DFT results

Crystal, Space group, System, Method, Remark, Defect formation energy [eV]
Pd2Sn, P-62m, "neutral tin vacancy (9-fold site), Sn-rich limit, 27-atom supercell", BEEF-vdW, doubtful: it includes the strain energy of another functional's geometry, 1.82
HfSnS2Te2, P3m1, "neutral tellurium antisite on the tin site (next to 6 Te), vs. pure elements, 36 atoms/cell", OFR2, doubtful: it includes the strain energy of another functional's geometry, 0.72
KRuO3, R-3, "neutral potassium vacancy, vs. pure elements, 70 atoms/cell", r2SCAN, "doubtful: the cells may differ in a second way, such as a distortion that only some of them made, so their differences needn't come from the stated change", 2.39
Al4P2AsSb, I-4, "neutral phosphorus vacancy (site 1 of 2), vs. pure elements, 40 atoms/cell", HSE06, doubtful: it includes the strain energy of another functional's geometry, 3.79
Ag7Cu2, C2/m, "neutral B interstitial, 36-atom cell, Cu-rich", PET-MAD-S 1.6 (machine-learned potential), -, 1.49
K2CdSnS4, C2, "neutral sulfur vacancy (site 1 of 2), vs. pure elements, 32 atoms/cell", BEEF-vdW, doubtful: it includes the strain energy of another functional's geometry, 1.56
Sr3InO, Pmma, "neutral strontium vacancy (9-fold site), vs. pure elements, 30 atoms/cell", PBEsol, -, 2.22
Sr2AuZn4Sn3, P-4m2, "neutral tin vacancy (4-fold site), vs. pure elements, 30 atoms/cell", HSE06, doubtful: it includes the strain energy of another functional's geometry, 1.15
Ta3W4Mo2, P-3m1, "neutral molybdenum vacancy, vs. pure elements, 36 atoms/cell", r2SCAN, -, 5.32
AuCu5Sn3Bi3, P3m1, "neutral gold antisite on the tin site (site 2 of 3), vs. pure elements, 36 atoms/cell", r2SCAN+SOC, doubtful: it includes the strain energy of another functional's geometry, 0.36
ordered Ta0.5Nb0.5P, Pc, "neutral phosphorus vacancy (next to 1 Nb and 5 Ta), vs. pure elements, 32 atoms/cell", LDA, doubtful: it includes the strain energy of another functional's geometry, 4.86
SrCaSi, P31m, "neutral calcium antisite on the strontium site, vs. pure elements, 27 atoms/cell", GAM, doubtful: it includes the strain energy of another functional's geometry, -0.08